Calculated properties

Compound & Space group & Case & Theory & Calculated band gap [eV] \\
\hline
trigonal BaIrGaO6 (11-20) surface & P312 & d_slab = 7.8 Å & DFT-HSE06 & 1.06 \\
trigonal LaAlSi2 (11-20) surface & P-3m1 & d_slab = 4.2 Å & DFT-r2SCAN & 0.00 \\
tetragonal LaRhNiSnAs & P4/nmm & - & optB86b-vdW & 0.00 \\
BaPdAs & - & film, in (11-20) orientation,, ~9 Å thick, outermost Pd replaced by Co & DFT-HSE06 & 0.00 \\
orthorhombic Rb2PtTe2 (100) surface & Immm & d_slab = 8.0 Å & BEEF-vdW & 0.00 \\
tetragonal Na3CrO4 (100) surface & I-42m & d_slab = 5.0 Å & DFT-HSE06 & 2.55 \\
monoclinic MgTi5N6 & C2/m & - & DFT (LDA) & 0.00 \\
orthorhombic ordered Ga0.4Al0.6P0.6Sb0.4 (100) surface & Imm2 & d_slab = 8.1 Å & HSEsol & 1.70 \\